Q: What does r2SCAN+U give for RbFe(S₂O₃)₂ (space group C2/m)?
A: The mean atomic volume is 18 Å³/atom.

Q: What does r2SCAN+rVV10 give for Th₃O₂Te₃Cl₂ (space group P2₁/m)?
A: The total magnetic moment per atom is 0.0 μB/atom.

Q: What does GGA-PBE give for NaNiH₃ (space group Pm3̄m)?
A: The mean atomic volume is 8 Å³/atom.

Task: estimate the GGA-PBE result for CoPt₂Be (space group P4/mmm).
Answer: total magnetic moment per atom 0.6 μB/atom